Simulation summary

compound, case, functional, remark, ¹⁷O quadrupole coupling constant (C_Q) [MHz], EFG tensor asymmetry
amorphous InGaZnO4 of low density (5.53 g/cm³), "O atom (bonded to 3 Ga; 3.63 Å from the defect) at interstitial H (charge +1; as a hydroxyl; nearest metals Ga at 2.4 Å, Ga at 2.6 Å, Zn at 2.6 Å, Zn at 2.9 Å and Ga at 3.0 Å)", r2SCAN meta-GGA, such values missed their lab check; a learned potential made the glass, 5.26, 0.30